Calculated properties

formula & space group & system & theory & remark & valence band maximum below the vacuum level [eV] \\
\hline
MgTe (magnesium telluride) & R3̄m & nanosheet, 1 ML & r²SCAN+D3(BJ) & - & 6.27 \\
Sr2AgBi & Fm-3m & (110) surface, 5.6 Å film & HSE & - & 2.96 \\
CuSe2Cl & P21/c & sheet, 2 layers & HSE06+D3(BJ) & - & 6.38 \\
CdInSbSe & - & (11-20) film, about 9 Å thick (on the ordered crystal's own axes) & HSE & - & 5.47 \\
K2OsBr6 & C2/m & (001) surface, 17.8 Å film & r²SCAN & - & 5.25 \\
Cd₃Hg₂S₂Te₃ & R3m & (112̄0) surface, t_film = 8.8 Å & HSE & - & 5.82 \\
SrIn₂SnO₆ (strontium indium tin oxide) & R3̄ & (112̄0) surface, t_film = 5.5 Å & HSE & - & 7.08 \\
LiLuS₂ (lithium lutetium sulfide) & I4₁/amd & (101) surface, t_film = 9.5 Å & r²SCAN+D3(BJ) & - & 6.05 \\
Rb₂NaRhBr₆ (rubidium sodium rhodium bromide) & - & (101̄0) slab, slab thickness of about 13 Å, indexed in the ordered cell, Rb atoms nearest the surface replaced with Tl & HSE & - & 6.80 \\
Pb2SeTe & I41/amd & (001) surface, 9.4 Å film & HISS & - & 4.80 \\
WMoS₃Se & C2/m & nanosheet, 2-layer-thick film & LDA & - & 5.85 \\
In3Ga3STe5 & - & neutral Te-on-S antisite in a sheet, 60-atom cell & r²SCAN & doubtful & 5.37 \\
Ag₂SnSe₃ (silver tin selenide) & Cmc2₁ & (010) surface, t_film = 7.3 Å & LDA & - & 5.58 \\
RaBe₂P₂ (radium beryllium phosphide) & I4/mmm & (100) surface, t_film = 7.5 Å & GGA-PBEsol & - & 4.06 \\
Ca₃HfZr₂N₆ (calcium hafnium zirconium nitride) & C2/m & (100) surface, t_film = 7.0 Å & HSE & - & 3.72 \\
Sr₂ScBiO₆ (strontium scandium bismuth oxide) & R3̄ & (112̄0) surface, t_film = 8.7 Å & r²SCAN & - & 6.13 \\
Cd₄ZnSeTe₄ & Cm & (010) surface, t_film = 6.7 Å & r²SCAN & - & 5.57 \\
CaAlSiH & P3m1 & (112̄0) surface, t_film = 8.2 Å & r²SCAN+rVV10 & - & 4.35 \\
MgHgZnTe₃ (magnesium mercury zinc telluride) & Cm & (010) surface, t_film = 8.9 Å & GGA-PBEsol & - & 5.33 \\
Bi₂SO₆ & C2/c & (001) surface, t_film = 11.7 Å & HSE & - & 6.70 \\
SrWO4 & P2/c & (010) surface, 11.6 Å film & r²SCAN & - & 7.21 \\
Cs₂KI₃ (cesium potassium iodide) & P3̄m1 & (112̄0) surface, t_film = 5.2 Å & HSE & - & 6.07 \\
ordered AlAs₀.₄Sb₀.₆ & R3m & (112̄0) surface, t_film = 6.3 Å & SOGGA & - & 5.02 \\
Mo2SSe2Te & - & P substituting for Se (site 2 of 2) in a sheet, 1 in 12 & r²SCAN+D3(BJ)-ATM & doubtful & 4.99 \\